{"formula": "bare Cu(111) surface versus a methylated amorphous SiO₂ surface used to model SiOCH, with 2.8 Si-CH₃ and 1.4 OH per nm²", "case": "initial uptake of bis(ethylcyclopentadienyl)ruthenium after the inhibitor pyrrole (100 Pa; a full layer wherever it stays), precursor at 10 Pa", "xc": "transition-state theory on optB88-vdW//r²SCAN+rVV10 (no better than guessing on published processes)", "remark": "r2SCAN+rVV10 missed its lab check on sticking probabilities; first steps on ideal surfaces, not a film's selectivity; one patch of a glass that a learned potential made; the limits are for a further step that takes 1 s or no time; the slab may have a lower form; this approach missed its lab check on selectivity; uptake on Cu(111) is rough; uptake on SiOCH may be too high", "lower bound on the orders of magnitude by which uptake is faster on Cu(111) than on SiOCH at 150 °C": 9.4, "lower bound on the orders of magnitude by which uptake is faster on Cu(111) than on SiOCH at 250 °C": 9.8, "lower bound on the orders of magnitude by which uptake is faster on Cu(111) than on SiOCH at 350 °C": 7.6, "upper limit of the log10 uptake-rate ratio Cu(111)/SiOCH at 150 °C": 18.1, "upper limit of the log10 uptake-rate ratio Cu(111)/SiOCH at 250 °C": 13.2, "upper limit of the log10 uptake-rate ratio Cu(111)/SiOCH at 350 °C": 10.4}